Computed values

compound; symmetry; system; theory; remark; result
Mn solute at the Σ9 (114)[1-10] STGB in fcc Ir; -; taking the place of iridium atoms, 3.19 solute atoms per square nanometre; LDA; a lower structure may exist; magnetic moment of the Mn solute 3.22 Bohr magnetons
slab model of the orthorhombic Pca21 Hf0.5Zr0.5O2 (011) surface (free-standing, 8 cation layers); -; polar axis along c, alternating Hf and Zr planes, 4 H2O adsorbed on each surface and 1 H⁺ transferred from the positive to the negative surface per 37 Å² cell; LDA on r²SCAN+rVV10 geometries; "not checked against measurements; the bare film is only metastable"; ΔE per cell for H2O uptake by the bare film (ΔE < 0 is favorable) -13.561 eV
a regular Si-O bond near the interface of SiO2 on the polar faces of 4H-SiC (model 3); -; 0.2 Å into the amorphous SiO2 from interface 1, the Si face, (0001), of 4H-SiC against SiO2, total charge 0, reaction: Si-O + H2O → Si-OH + H-O; HSE06; "one path at one site in one model; a route with other bond changes is lower; an end point may not be fully relaxed; HSE06 and r2SCAN have different tops; not checked against measurements"; "ΔE‡ (forward) 1.52 eV; backward barrier 1.75 eV"
PtAl2; Fm-3m, cubic; one C atom captured by the Al monovacancy; PBEsol on rescaled r²SCAN geometries; "not checked against measurements; the lowest interstitial has a host atom off its site, which may take a high barrier to reach; in the undisturbed crystal it would dissolve less, bind to vacancies more strongly and perhaps move faster"; "common logarithm of the vacancy content per matrix atom that puts half of the C in C–vacancy complexes at 100 °C -7.0; common logarithm of the vacancy content per matrix atom that puts half of the C in C–vacancy complexes at 400 °C -3.7; common logarithm of the vacancy content per matrix atom that puts half of the C in C–vacancy complexes at 800 °C -2.2"
aqueous half-reaction [TeOF2(OH)3]⁻ + 2 H⁺ + 2 e⁻ ⇌ [TeF2(OH)3]⁻ + H2O; -; -; PBE0-D3(BJ)/SMD//B3LYP-D4 with no outer waters; "the same calculation in ωB97M-V/SMD missed its lab check; the method's mean absolute error on like measurements is 0.38 V"; standard electrode potential vs SHE 1.07 V
SiO2/Si0.75Ge0.25(110) strained to Si; -; Si dangling bond (backed by three Si, a centre of the Pb family) near the interface, 0.7 Å into the Si0.75Ge0.25 from interface 2, total charge -1, reaction: Si-H → H in one of that atom's back bonds; HSE06; "one path at one site in one model; a carrier stays in the bands, so the reacting atoms have another charge; this method missed its lab check"; ΔE‡ (forward) 1.99 eV
abstraction reaction Ti(CH3)Cl3 + Cl → Ti(CH2)Cl3 + HCl in the gas phase; -; -; ωB97X-D3(BJ); -; "reaction entropy change ΔS at 298 K and a pressure of 1 bar 48.4 J/(mol K); zero-point energy correction to the reaction enthalpy -16.4 kJ mol⁻¹"
N at the Mo(110)/bilayer graphene coincidence interface; -; 1 solute atom/1.12 nm², supercell matching 16:22 surface cells, rotation θ = 6.2°, ε(graphene) = -0.1%, -2.6%; RPBE+D4; "the same calculation in r2SCAN missed its lab check; an idealized interface, with no sites tried inside the graphene; its dispersion energy is unsure; its electronic state is unsure"; Rice-Wang embrittlement energy per solute atom, signed negative for embrittlers and positive for cohesion enhancers, solute ending up on the Mo fracture surface -0.76 eV
GaN; -; defect pair of O incorporated on the N sublattice and Mn incorporated on the Ga sublattice, lowest formation energy configuration for each q; r2SCAN; not checked against measurements; "defect relaxation volume in charge state +1 at E_F = E_VBM 2.0 Å^3; relaxation volume for q = +1, E_F at the CBM 7.7 Å^3; strain derivative of the defect formation energy, dE_f/dε, for biaxial tension in the (001) plane, q = +1, E_F at the VBM -131 meV/%; strain derivative of the defect formation energy for uniaxial stress along [100] (tensile strain positive), charge state +1, E_F at the VBM, minimum over defect orientations -57 meV/%; max. dE_f/dε over orientations (uniaxial stress ∥ [100], tensile ε > 0, q = +1, E_F = E_VBM) -38 meV/%"
a-Ta2O5 surface with an areal OH density of 4.7 × 10¹⁴ cm⁻²; -; reaction O-H* + Hf(NEtMe)4 → O-Hf(NEtMe)3* + HNEtMe (first ligand exchange), in-plane supercell area of 1.27 nm²; r²SCAN+rVV10; "not checked against measurements; one patch of a glass that a learned potential made"; "ΔE from infinitely separated reactants to infinitely separated products -2.26 eV; reaction energy from separated reactants to separated products at the most favorable site found -2.42 eV; pre-desorption reaction energy E_rxn (vs. separated reactants) -3.16 eV; desorption energy of the gaseous byproduct 0.90 eV"
bare amorphous InGaZnO4 plus 7.7 HF/nm²; -; recoil ejection of H2O from the surface, center-of-mass impulse on H2O along the outward normal, with its O atom 0.65 Å below the highest atom and 1 O-Zn bond to the substrate, cell area 1.16 nm², T = 0 K; r²SCAN+rVV10 on r²SCAN geometries; "not checked against measurements; a learned potential made the glass"; energy to remove a neutral H2O fragment to infinity without any relaxation 1.83 eV
amorphous Ga-Zn oxide (Ga:Zn = 5:1); -; "Ga atom (bonded to 4 O; 2.82 Å from the defect) at an O vacancy with one H 2.9 Å away (charge -1; as H on metal; the missing O was bonded to 3 Ga; the metals nearest to the vacant site are Ga at 1.5 Å, Ga at 1.6 Å, Ga at 2.1 Å, Ga at 3.1 Å and Ga at 3.5 Å)"; LAK on r²SCAN geometries; "such values missed their lab check; a learned potential made the glass; metals trap two of the electrons"; C_Q(⁷¹Ga) 25.0 MHz